Calculated properties

| Formula | Space group | Method | Density of states within about 0.2 eV of the Fermi energy [states/eV per atom] | Spin polarization P close to the Fermi level [%] | Maximum local spin moment [μ_B] |
|---|---|---|---|---|---|
| Co3Fe2Ni3 | #115 | PBEsol | 0.769 | -50.31 | 2.700 |